Calculated properties

gaseous Co(PF3)2⁻, singlet, anion of: bis(trifluorophosphine)cobalt
functional: ωB97X-D3(BJ)
remark: a ground state's spin is unsure
Co–P distance (center to ligand): 1.958 Å
P–Co–P angle: 116 degrees